DFT results

With r²SCAN with HSE06 band edges + a polaron self-interaction correction, we obtain for Zr incorporated on the In sublattice in ordered In₀.₅Al₀.₅P in P4̄m2, no. 115 (remark: less sure for a partly filled d or f shell; this method missed its lab check) a charge-state transition level (+/0) referenced to the VBM of 1.43 eV and a charge-state transition level (+/0) under the CBM of 0.84 eV.